Simulation summary

According to r2SCAN with HSE06 band edges, a Sm_Ca center in orthorhombic dicalcium germanide (4c site (0.15, 0.25, 0.58), most favorable growth conditions for this defect) has a ΔEf(q = +1) with the Fermi energy at the VBM of -0.29 eV and a ΔEf(q = 0) with the Fermi energy at the VBM of 0.44 eV.